Calculated properties

Task: estimate the DFT (r2SCAN) result for a defect pair of aluminum substituting for silicon and carbon substituting for nitrogen in sinoite (Si2N2O) (charge 0, C1 symmetry, atom: the defect's C, with 2 Si and 1 Al as neighbours).
Answer: highest single-atom vibrational wavenumber with all other atoms frozen 882 cm^-1, second-highest vibrational wavenumber from the single-atom partial Hessian (all other atoms frozen) 778 cm^-1 and single-atom vibrational frequency in the softest direction with all other atoms frozen 444 cm^-1

Q: What does HSE06 on r2SCAN geometries give for a Zn atom (bonded to 4 O; 3.52 Å from the defect) at interstitial H (charge +1; as a hydroxyl; nearest metals Zn at 2.4 Å, Zn at 2.5 Å, Zn at 2.5 Å, Zn at 2.6 Å and In at 2.7 Å) in amorphous In-Zn oxide (In:Zn = 1:5) (remark: such values missed their lab check; a learned potential made the glass)?
A: The C_Q (e²qQ/h) of ⁶⁷Zn is 26.0 MHz.